Compound  Symmetry  System  Theory  Remark  Result
O diffusion along the Σ11 (113)[1-10] symmetric tilt grain boundary in bcc Mo  -  -  RPBE  the same calculation in r2SCAN missed its lab check  activation energy including any defect formation (along [1-10]) 0.57 eV; activation energy including any defect formation (along [33-2]) 2.57 eV
tetragonal NbAl3 (niobium trialuminide)  I4/mmm  point defect Sn_Al, most stable of the symmetry-inequivalent sites  PBEsol on r2SCAN geometries  not checked against measurements  solution energy (against bulk Sn and bulk Al) 0.74 eV